Computed values

Compound, Symmetry, Theory, Result
Ac1 Na3 Pm2 S6, "C2/m, no. 12", r²SCAN+rVV10, effective mass of holes along c* 0.81 m₀; a-axis hole effective mass 2.8 m₀; hole effective mass along [010] 2.9 m₀
NaHSeO4, P21/c, r2SCAN meta-GGA, m* of holes at 2° from the c-axis 6.0 m₀; hole effective mass along [010] 21 m₀